DFT results

Compound  Space group  System  Method  Remark  Result
Pd2CuHg2  Cmmm  -  r²SCAN  -  mass density 13.13 g/cc; E_coh per atom 2.72 eV atom⁻¹; total DOS at the Fermi energy 0.328 per eV per atom
Mo1 Pd25 Sn6  Pm3̄m, #221  -  r²SCAN  -  net magnetic moment μ 0.00 μB/atom
(101)-oriented Co1 Fe1 Sb1 Si1 Ta2 surface  Pmn2₁, #31  no spin  r²SCAN+rVV10  may be polar  surface formation energy 2.61 J/m²
In2 S2 Se1  I4₁md, #109  -  r²SCAN+rVV10  -  net magnetic moment μ 0.00 μB/atom
O4 Ru1 Ta1  P4̄2₁m, #113  neutral V_O  r²SCAN  -  ΔM_tot per vacancy 0.00 Bohr magnetons
(101)-oriented Cs2 Ge1 O4 Pd1 surface  P4₂/m, #84  -  r²SCAN  -  surface formation energy 0.33 J/m²
Al1 In2 Na3 Te6  I4̄2d, #122  -  r²SCAN+rVV10  -  mass density 4.22 g/cc; energy relative to competing phases 18 meV/atom; E_coh per atom 3.03 eV atom⁻¹
Ag2 Hg1 S4 Si1  I4̄2m, #121  -  r²SCAN  -  computed bandgap 0.81 eV
CoNi8Cu6  P-3m1  -  r²SCAN  -  modulus of rigidity 85 GPa; Young's modulus of elasticity 222 GPa
(0001)-oriented C6 Mo2 Ti5 Zn2 surface  R3̄m, #166  -  the study of adsorption in HSE06+D4 (starting from r²SCAN's structures)  -  adsorption energy ΔE_H calculated with HSE06+D4 -0.43 eV
Mn1 Si1 Te3  P3̄1c, #163  -  r²SCAN  -  modulus of rigidity 13 GPa; Young's modulus of elasticity 36 GPa
RbK2VO4  P213  -  r²SCAN  -  heat of formation -2.37 eV atom⁻¹
Tl₂Se₃ (dithallium triselenide)  R3̄m, #166  (101̄4)-oriented surface  r²SCAN+rVV10  -  surface formation energy 0.32 J/m²
Al1 Fe2 Ni1 Pt2  P2/m, #10  -  r²SCAN  -  site magnetic moment (max.) 3.16 Bohr magnetons; spontaneous magnetization 1.02 T; spin polarization ratio at the Fermi energy (absolute value) 27 %; ferromagnetic stabilization energy relative to the lowest competing magnetic order 18 meV per magnetic atom
PbGe24Si11O72  P2  -  r²SCAN  -  mass density 3.46 g/cc; energy relative to competing phases 87 meV/atom; E_coh per atom 5.33 eV atom⁻¹
La4Ni3Ir  P-3m1  -  r²SCAN  -  heat of formation -0.40 eV atom⁻¹